Crystal	Space group	System	Theory	Remark	κ_lat(200 K) [W/m-K]	κ_lat(400 K) [W/m-K]	κ_lat(600 K) [W/m-K]
monoclinic Ga2O3	-	P-on-O substitution (PO), threefold (two tetrahedral Ga neighbors) O site, charge -1, P relaxed off the site, no free-carrier scattering, 1e20 defects/cm³, averaged over directions	r2SCAN + T-matrix and Boltzmann transport	this method missed its lab check on dopants that give free carriers; the defect's scattering is probably a little low	21.2	10.9	7.52
GaInO4Zn	R3m, no. 160	As-on-Zn substitution (AsZn), ordered model, charge +3, no free-carrier scattering, 1e20 defects/cm³, averaged over directions	HSE06 (partly with r2SCAN force constants) + T-matrix and Boltzmann transport	the same calculation in r2SCAN missed its lab check on dopants that give free carriers; the defect's scattering is probably a little low; the real, disordered material conducts heat much less well	26.2	13.1	8.90